Calculated properties

[LDA] cation-first junction between AlGaAs₂ and underlying GaAs held at −1.2% strain (remark: positive if it keeps its carrier in the second material): valence band offset = 0.274 eV, conduction band offset = 0.352 eV